[r²SCAN+rVV10] a free-standing (111) film of 2 cation layers cut from polar orthorhombic (Pca21) Hf0.5Zr0.5O2, polar axis c, Hf and Zr in alternate planes, with 4 H2O taken up on each face per 45 Å² cell (remark: not checked against measurements; some molecules are loosely bound and turn easily; sensitive to the arrangement of H; the k-mesh can miss a band edge): ionisation energy (polarization's positive face) = 5.73 eV, ionisation energy (polarization's negative face) = 6.03 eV, electron affinity (polarization's positive face) = 1.13 eV, electron affinity (polarization's negative face) = 1.44 eV, computed band gap (counting any surface states) = 4.6 eV
[one-shot HSE06 on r²SCAN+rVV10 orbitals and geometries] substrate-free ZrO2 film 5 cation layers thick, cut parallel to the (111) plane of the monoclinic P21/c crystal, 4 H2O adsorbed on each surface per 49 Å² cell (remark: this method missed its lab check; sensitive to the arrangement of H; the k-mesh can miss a band edge): ionisation energy (from the bulk band edge, mean of both faces) = 7.13 eV
[one-shot HSE06 on r²SCAN+rVV10 orbitals and geometries] isolated HfO2(110) slab of 8 cation layers cleaved from the bulk polar orthorhombic Pmn21 phase, orientation given in the axes of a 3.4 × 5.1 × 3.8 Å cell, both faces clean (remark: this method missed its lab check; the k-mesh can miss a band edge): ionisation energy (from the bulk band edge, mean of both faces) = 7.94 eV